{"compound": "Fe₄Co₃Ni", "space_group": "Im-3m, No. 229", "system": "+2% axial strain in the [111] direction", "method": "MEAM (force field)", "strain-induced change in total energy [meV/atom]": 4.890, "axial stress under uniaxial loading (tensile positive) [GPa]": 6.567}
{"compound": "SrCaCu2O4", "space_group": "P4/mmm", "system": "-3% biaxial strain in the (110) plane", "method": "PET-OMat-S (machine-learned potential)", "strain-induced change in total energy [meV/atom]": 18.58, "mean in-plane stress σ_∥ (positive = tensile) [GPa]": -8.128}
{"compound": "Ni₂In₃", "space_group": "P-3m1, No. 164", "system": "biaxially strained by +1.5% in the (11-20) plane", "method": "DFT-PBEsol", "remark": "doubtful", "strain-induced change in total energy [meV/atom]": 4.111}
{"compound": "ordered Zr₀.₅Ti₀.₅N", "space_group": "P4/mmm, No. 123", "system": "biaxially strained by -1% in the (110) plane", "method": "SevenNet-l3i5 (machine-learned potential)", "strain-induced change in total energy [meV/atom]": 4.194, "mean in-plane stress σ_∥ (positive = tensile) [GPa]": -6.193}
{"compound": "orthorhombic Ba₂In₂O₅", "system": "-1% axial strain in the [100] direction", "method": "PET-OMat-S (machine-learned potential)", "strain-induced change in total energy [meV/atom]": 0.567, "axial stress under uniaxial loading (tensile positive) [GPa]": -0.981}
{"compound": "Fe₃Co₈Pd", "space_group": "P2/m, No. 10", "system": "biaxially strained by +1% in the (010) plane", "method": "EAM (force field)", "strain-induced change in total energy [meV/atom]": 0.461, "mean in-plane stress σ_∥ (positive = tensile) [GPa]": 0.619}
{"compound": "ordered Hf₀.₇₅Zr₀.₂₅S₂", "space_group": "C2/m, No. 12", "system": "+0.8% axial strain in the [001] direction", "method": "PET-OMat-S+D3(BJ) (machine-learned potential)", "strain-induced change in total energy [meV/atom]": 0.528, "axial stress under uniaxial loading (tensile positive) [GPa]": 0.997}
{"compound": "Sc₂In₂AlN₅", "space_group": "C2/m, No. 12", "system": "-0.75% axial strain in the [010] direction", "method": "DFT-r2SCAN", "strain-induced change in total energy [meV/atom]": 0.760, "axial stress under uniaxial loading (tensile positive) [GPa]": -2.622}
{"compound": "In3GaN4", "space_group": "Cm", "system": "-2.4% biaxial strain in the (001) plane", "method": "CHGNet 0.3.0 (machine-learned potential)", "strain-induced change in total energy [meV/atom]": 6.672, "mean in-plane stress σ_∥ (positive = tensile) [GPa]": -2.997}
{"compound": "low quartz (SiO₂)", "system": "+2.25% biaxial strain in (0001), no Poisson relaxation", "method": "Tersoff (force field)", "strain-induced change in total energy [meV/atom]": 6.994, "mean in-plane stress σ_∥ (positive = tensile) [GPa]": 3.594}
{"compound": "Si3GeSn2", "space_group": "Imm2", "system": "+1% biaxial strain in the (001) plane", "method": "DFT-PBEsol", "strain-induced change in total energy [meV/atom]": 1.658, "mean in-plane stress σ_∥ (positive = tensile) [GPa]": 1.096}
{"compound": "CaAl₂Si₂", "space_group": "P-3m1, No. 164", "system": "biaxially strained by +2% in the (0001) plane", "method": "SevenNet-0 (machine-learned potential)", "strain-induced change in total energy [meV/atom]": 3.691, "mean in-plane stress σ_∥ (positive = tensile) [GPa]": 1.377}
{"compound": "Sc₂InAl₃N₆", "space_group": "Cm, No. 8", "system": "biaxially strained by -4.5% in the (001) plane", "method": "DFT-PBEsol", "strain-induced change in total energy [meV/atom]": 59.60, "mean in-plane stress σ_∥ (positive = tensile) [GPa]": -19.15}
{"compound": "WS₂", "space_group": "P6₃/mmc, No. 194", "system": "+2% axial strain in the [11-20] direction", "method": "PET-MAD-S 1.6+D3(BJ) (machine-learned potential)", "strain-induced change in total energy [meV/atom]": 5.308, "axial stress under uniaxial loading (tensile positive) [GPa]": 4.653}
{"compound": "Heusler LuAu₂In", "system": "biaxially strained by +1.5% in the (001) plane", "method": "SevenNet-l3i5 (machine-learned potential)", "strain-induced change in total energy [meV/atom]": 2.109, "mean in-plane stress σ_∥ (positive = tensile) [GPa]": 1.095}
{"compound": "PtGe₂", "space_group": "Pnnm, No. 58", "system": "sheared by +3% between the [010] and [100] axes", "method": "PET-OMat-S (machine-learned potential)", "strain-induced change in total energy [meV/atom]": 3.489, "shear stress τ [GPa]": 1.935}
{"compound": "LuGaPAs", "space_group": "Pmm2, No. 25", "system": "+1.6% biaxial strain in (010), no Poisson relaxation", "method": "DFT-PBEsol", "strain-induced change in total energy [meV/atom]": 5.823, "mean in-plane stress σ_∥ (positive = tensile) [GPa]": 2.307}
{"compound": "cubic GeSe", "system": "biaxially strained by +3% in the (001) plane", "method": "DFT-PBEsol", "strain-induced change in total energy [meV/atom]": 20.70, "mean in-plane stress σ_∥ (positive = tensile) [GPa]": 4.798}
{"compound": "SnGeSi₄N₈", "space_group": "Pm, No. 6", "system": "-3% axial strain in the [001] direction", "method": "GFN1-xTB (tight binding)", "strain-induced change in total energy [meV/atom]": 5.992, "axial stress under uniaxial loading (tensile positive) [GPa]": -5.420}
{"compound": "Nb₆PtPd", "space_group": "P4/mmm, No. 123", "system": "biaxially strained by +1% in the (110) plane", "method": "PET-OMAD-S (machine-learned potential)", "strain-induced change in total energy [meV/atom]": 2.288, "mean in-plane stress σ_∥ (positive = tensile) [GPa]": 2.198}
{"compound": "NiFe", "space_group": "Fmmm", "system": "+1% uniaxial strain along [100]", "method": "EAM (force field)", "strain-induced change in total energy [meV/atom]": 0.375, "axial stress under uniaxial loading (tensile positive) [GPa]": 1.076}
{"compound": "cubic perovskite BaTiO₃", "system": "biaxially strained by +1.6% in the (001) plane", "method": "revPBE", "strain-induced change in total energy [meV/atom]": 5.890, "mean in-plane stress σ_∥ (positive = tensile) [GPa]": 4.317}
{"compound": "ordered Ge₀.₇₅Si₀.₂₅", "space_group": "P3m1, No. 156", "system": "biaxially strained by -4.5% in the (0001) plane", "method": "DFT-PBE", "strain-induced change in total energy [meV/atom]": 55.85, "mean in-plane stress σ_∥ (positive = tensile) [GPa]": -9.324}
{"compound": "GeSi₂N₄", "space_group": "Pm, No. 6", "system": "biaxially strained by +2% in the (001) plane", "method": "DFT-PBE", "remark": "doubtful", "strain-induced change in total energy [meV/atom]": 10.46}